First-principles data

With DFT (r2SCAN), we obtain for Nd$_{2}$NiGa$_{12}$ (P4/nbm) an average volume per atom of 18.4 Å³/atom.
Calculations on Sr$_{2}$Rh$_{3}$AgSb$_{4}$ (P$\bar{4}$m2) with DFT (r2SCAN) yield an average volume per atom of 22.9 Å³/atom.